Computed values

gadolinium rhodium chloride Gd6RhCl10 (#2) by r2SCAN+rVV10 shifted to the HSE06 gap → refractive index at long wavelengths 2.74, electronic permittivity 7.50, refractive index at 589 nm 1.91, birefringence at long wavelengths 0.420, birefringence at 589 nm 0.655, onset of direct absorption at 1 per μm 0.66 eV
Sc-Zr-Au-Zn compound ScZrAuZn (#25) by r2SCAN → theoretical band gap 0.00 eV
lithium barium silver oxide LiBa2AgO4 (#123) by r2SCAN shifted to the HSE06 gap → refractive index at 589 nm (across c) 2.45, refractive index at 589 nm (along c) 1.94
HfGeTe (P4/nmm) by r2SCAN+rVV10 (remark: metallic, and in good metals electrons carry most of the heat) → electronic thermal conductivity by Wiedemann Franz at 300 K (r2SCAN) 45 W/(m K), bulk over shear modulus 1.21, longitudinal sound speed 3.41 km/s, transverse sound speed 2.14 km/s, mean sound speed 2.35 km/s, Debye temperature 247 K, minimum lattice thermal conductivity 0.53 W/(m K)
sodium thallium plutonium oxide Na2Tl3PuO6 (#12) by r2SCAN → magnetic moment 0.00 μB per atom
Y-Au-In compound YAu6In2 (#12) by r2SCAN → theoretical band gap with spin-orbit coupling 0.00 eV
Mg-In-Ga compound Mg4InGa (#123) by r2SCAN → permittivity at 633 nm (ε1) 15, permittivity at 633 nm (ε2) 3.0
Sc5Ge2Bi2 (#64) by r2SCAN → quadrupole coupling size (Bi) 112 MHz, highest NQR line (Bi) 18.0 MHz